Ag on Si's site in diamond cubic Si (Fd-3m) (net spin 1 μB at charge 0 and 2 μB at charge -1) was studied in r2SCAN (remark: the spin is unsure; other motions may carry the capture; such barriers missed their lab check, and real ones can be far lower), where its Marcus capture barrier (hole capture at charge -1) equals 0.80 eV.